First-principles data

Task: estimate the RPBE at r2SCAN's lattice result for Sb on Si's site next to interstitial C in diamond cubic Si in Fd-3m (charge -1, Cs symmetry).
Answer: ⟨d(C–Si)⟩ (defect C, 3 neighbors, 64-site cell, 1 k-point) 1.792 angstrom